1. regular Sn-Al bond with added 2 F near the interface of amorphous Al2O3 on SnO(001), depth in SnO = 0.7 Å, relative to interface 1: r²SCAN+rVV10 (remark: one site in one model; shallow levels aren't counted) stable charge across the gap of SnO 0.00 e